{"compound": "substitutional Ge at a site 2.5 Å below the Cu(110) surface", "method": "RPBE on rescaled rev-vdW-DF2 geometries", "remark": "the same calculation in rev-vdW-DF2 missed its lab check on pure metals", "E_f(Ge_Cu) with respect to solid Ge and Cu [eV]": 0.10, "segregation energy relative to the equivalent site 3.7 Å below the surface (negative if this site is favored) [eV]": 0.03}